Computed values

YCo2GaC in Cmcm; r2SCAN; D_calc: 7.00 g cm⁻³; energy relative to competing phases: 39 meV per atom; cohesive energy E_c: 5.14 eV/atom; electronic density of states at the Fermi level N(E_F): 0.53 per eV per atom
Fe2O(BO3) in P21/c; r2SCAN+U; enthalpy of formation: -1.99 eV/atom
Dy3Co3Cu in Cmcm; r2SCAN; mean atomic volume: 18.3 Å³ per atom
MgMo2O5 in No. 63; r2SCAN; mean atomic volume: 12.4 Å³ per atom
V3Al in Pm-3n; r2SCAN; mean atomic volume: 14.2 Å³ per atom
Pb3SnTe4 in R-3m; r2SCAN+rVV10; enthalpy of formation: -0.43 eV/atom
MgMnTe2 in No. 115; r2SCAN; bulk modulus B_0: 39 GPa
ReRh2Pt2 in No. 139; r2SCAN; magnetic moment: 0.00 Bohr magnetons per atom
As in I213; diffusion Monte Carlo on cohesion (with LDA's fixed nodes, against r2SCAN+rVV10); change in cohesive energy on going from DFT to diffusion QMC: -0.21 eV/atom
Na2PdP2O7 in C2/c; r2SCAN+rVV10; magnetic moment: 0.00 Bohr magnetons per atom
NaBeAsO4 in No. 82; r2SCAN+rVV10; mean atomic volume: 11.8 Å³ per atom
C14 MgCo2 in No. 194; PBEsol+DMFT at 600 K with a fixed double counting, paramagnetic; theoretical paramagnetic-phase band gap from dynamical mean-field theory: 0.0 eV; DMFT mass renormalization: 1.88; γ_DMFT per f.u.: 25.4 mJ/(mol K²); maximum root-mean-square z component of the instantaneous local moment in DMFT: 1.50 Bohr magnetons; maximum persistent local moment μ_loc (one Cartesian component, paramagnetic DMFT): 0.55 Bohr magnetons
behierite (TaBO4); r2SCAN; D_calc: 8.00 g cm⁻³; energy relative to competing phases: -68 meV per atom; cohesive energy E_c: 7.18 eV/atom; vs measured: density = 7.86 g/cm³ (behierite)
Fe3Ir8 in C2/m; r2SCAN+rVV10; shear elastic modulus: 170 GPa; Young's modulus E: 431 GPa
B2 ScAl in No. 221; r2SCAN; bulk modulus B_0: 82 GPa
(112)-oriented Ta2Si surface in No. 140; r2SCAN; surface energy γ: 2.66 J m-2